r2SCAN+rVV10 predicts that the ligand transfer F* + AlCl(CH3)2 → CH3* + AlFCl(CH3), which hands CH3 to a top Zn atom (originally bonded to 4 F and 1 O) on fluorinated wurtzite ZnO(10-10), with 11.9 F per nm² (1.34 nm² cell) (remark: the surface is metastable, as it has a lower form) has a length of the C–Zn bond formed in the reaction, in the product geometry of 1.95 Å.